DFT-PBEsol run on hexagonal PSbTi2 (P63/mmc, #194), ε = +2% along [11-20], all other strain components zero finished: optical reflectivity at a wavelength of 589 nm = 41.25 %, refractive index at 589 nm = 3.247, absorption index k at 589 nm = 2.018, refractive index at 193 nm = 1.482, absorption index k at 193 nm = 2.477
DFT-PBEsol run on orthorhombic AgGaO2 (Pna21, #33), biaxial ε∥ = -1%, (100) plane finished: optical reflectivity at a wavelength of 589 nm = 15.28 %, refractive index at 589 nm = 2.194, absorption index k at 589 nm = 0.397, refractive index at 193 nm = 1.929, absorption index k at 193 nm = 0.696
OFR2 run on MoSn2S2Se4 (P3m1), at 6 GPa finished: optical reflectivity at a wavelength of 589 nm = 34.69 %, refractive index at 589 nm = 3.684, absorption index k at 589 nm = 0.790, refractive index at 193 nm = 1.670, absorption index k at 193 nm = 2.493
LAK run on hexagonal Au6InSn (P-6m2, #187) finished: optical reflectivity at a wavelength of 589 nm = 73.25 %, refractive index at 589 nm = 1.573, absorption index k at 589 nm = 4.112, refractive index at 193 nm = 1.350, absorption index k at 193 nm = 1.642
WC run on trigonal Al2OTi6 (P-3m1, #164) finished: optical reflectivity at a wavelength of 589 nm = 54.50 %, refractive index at 589 nm = 2.998, absorption index k at 589 nm = 3.220, refractive index at 193 nm = 1.641, absorption index k at 193 nm = 1.999
r2SCAN+rVV10 run on FeGeOS (P4/nmm) finished: optical reflectivity at a wavelength of 589 nm = 12.62 %, refractive index at 589 nm = 2.065, absorption index k at 589 nm = 0.244, refractive index at 193 nm = 1.905, absorption index k at 193 nm = 1.167
DFT-r2SCAN run on bcc Cr, biaxial ε∥ = -0.5%, (001) plane finished: optical reflectivity at a wavelength of 589 nm = 61.99 %, refractive index at 589 nm = 5.032, refractive index at 193 nm = 0.512 [lab value: unstrained Cr (Im-3m): refractive index = 3.281 (at 668 nm, polished bulk mirror, reflected-light polarimetry)]
DFT-PBEsol run on AgAlSe2 (Amm2) finished: optical reflectivity at a wavelength of 589 nm = 26.43 %, refractive index at 589 nm = 3.029, absorption index k at 589 nm = 0.486, refractive index at 193 nm = 1.854, absorption index k at 193 nm = 2.092 [lab value: AgAlSe2 (chalcopyrite, I-42d): refractive index = 2.47]
DFT-r2SCAN run on B2 RuTi, ε = -1.5% along [111], all other strain components zero finished: optical reflectivity at a wavelength of 589 nm = 59.28 %, refractive index at 589 nm = 5.726, absorption index k at 589 nm = 3.318, refractive index at 193 nm = 0.880, absorption index k at 193 nm = 2.941
DFT-r2SCAN run on orthorhombic GeNiTa (Imm2, #44) finished: optical reflectivity at a wavelength of 589 nm = 51.57 %, refractive index at 589 nm = 3.953, absorption index k at 589 nm = 2.849, refractive index at 193 nm = 2.188, absorption index k at 193 nm = 2.296
MS-B86bl run on tetragonal Ag5Hf2 (I4/mmm, #139) finished: optical reflectivity at a wavelength of 589 nm = 59.37 %, refractive index at 589 nm = 2.692, absorption index k at 589 nm = 3.588, refractive index at 193 nm = 1.141, absorption index k at 193 nm = 1.551
HLE17 run on hexagonal Al3Rh (P63/mmc, #194) finished: optical reflectivity at a wavelength of 589 nm = 47.49 %, refractive index at 589 nm = 3.688, absorption index k at 589 nm = 2.473, refractive index at 193 nm = 1.351, absorption index k at 193 nm = 2.728
DFT-r2SCAN run on trigonal Ag2CoCu3Sn6 (P3m1, #156) finished: optical reflectivity at a wavelength of 589 nm = 69.48 %, refractive index at 589 nm = 2.549, absorption index k at 589 nm = 4.562, refractive index at 193 nm = 0.891, absorption index k at 193 nm = 1.947
DFT-r2SCAN run on cubic Br3Cd3Sb (Pm-3m, #221), biaxial ε∥ = -2.4%, (111) plane finished: optical reflectivity at a wavelength of 589 nm = 25.90 %, refractive index at 589 nm = 2.842, absorption index k at 589 nm = 0.763, refractive index at 193 nm = 1.460, absorption index k at 193 nm = 1.205
v2-sregTM run on tetragonal Cd2SSn2Te3 (P4mm, #99), at the lattice parameters of Pb2Sn2STe3 finished: optical reflectivity at a wavelength of 589 nm = 46.09 %, refractive index at 589 nm = 3.666, refractive index at 193 nm = 1.231, absorption index k at 193 nm = 1.780
G0W0+BSE run on MgZnGa2Al2O8 (Imm2) finished: optical reflectivity at a wavelength of 589 nm = 9.072 %, refractive index at 589 nm = 1.862
DFT-PBEsol run on rhombohedral CaFeO6Sb2 (R3, #146), at the lattice parameters of CaFeBi2O6 finished: optical reflectivity at a wavelength of 589 nm = 20.26 %, refractive index at 589 nm = 2.422, absorption index k at 589 nm = 0.662, refractive index at 193 nm = 1.970, absorption index k at 193 nm = 1.411
mTASK run on Mn4GaC2As (P-6m2), at 4.5 GPa finished: optical reflectivity at a wavelength of 589 nm = 55.15 %, refractive index at 589 nm = 2.554, absorption index k at 589 nm = 3.186, refractive index at 193 nm = 2.031, absorption index k at 193 nm = 2.504
N12 run on orthorhombic Au3InSb2 (Cmcm, #63), ε = +2% along [100], all other strain components zero finished: optical reflectivity at a wavelength of 589 nm = 77.51 %, refractive index at 589 nm = 1.776, absorption index k at 589 nm = 4.887, refractive index at 193 nm = 0.873, absorption index k at 193 nm = 1.776
DFT-r2SCAN run on tetragonal N4RuZr4 (I4/m, #87) finished: optical reflectivity at a wavelength of 589 nm = 49.35 %, refractive index at 589 nm = 3.191, absorption index k at 589 nm = 2.763, refractive index at 193 nm = 2.021, absorption index k at 193 nm = 1.785
DFT-PBEsol run on tetragonal BiFNiPb (P4/nmm, #129) finished: optical reflectivity at a wavelength of 589 nm = 49.28 %, refractive index at 589 nm = 2.830, absorption index k at 589 nm = 2.766, refractive index at 193 nm = 1.010, absorption index k at 193 nm = 1.915
r2SCAN+D3(BJ) run on trigonal MoS2Se2Te2W2 (P3m1, #156), (0001) in-plane biaxial strain of +3%, no out-of-plane cell relaxation finished: optical reflectivity at a wavelength of 589 nm = 37.02 %, refractive index at 589 nm = 3.858, absorption index k at 589 nm = 0.950, refractive index at 193 nm = 1.722, absorption index k at 193 nm = 1.891
HSE06+BSE run on Al2MgO4 spinel (Fd-3m, #227), -1.5% strain applied along the [111] axis finished: optical reflectivity at a wavelength of 589 nm = 7.767 %, refractive index at 589 nm = 1.773 [lab value: unstrained Al2MgO4 (Fd-3m): refractive index = 1.72 (mean index)]
SCAN+rVV10 run on tetragonal Si2Ti2V (P4/mbm, #127), at the lattice parameters of Hf2VSi2 finished: optical reflectivity at a wavelength of 589 nm = 51.41 %, refractive index at 589 nm = 3.378, absorption index k at 589 nm = 2.940, refractive index at 193 nm = 1.943, absorption index k at 193 nm = 2.683